Calculated properties

When MgSc2SeS2Te [P1] is calculated with SevenNet-0 (machine-learned potential), the formation energy is -1.37 eV per atom.
When RbScSe2 [R-3m] is calculated with r2SCAN meta-GGA, the atomic volume is 27.7 Å³/atom.